Computed values

We ran DFT (PBEsol) on a (110)-oriented VCo₂Sn surface (space group Fm3̄m) (4.3 Å film) and found that its computed VBM–CBM gap is 0.00 eV.
When the (001) surface of karrooite (MgTi2O5) (space group Cmcm) (10.1 Å film) is calculated with hybrid DFT (HSE06), the computed VBM–CBM gap is 3.87 eV. Measurements on bulk MgTi2O5 (Cmcm) find a band gap of 3.6 eV (298 K).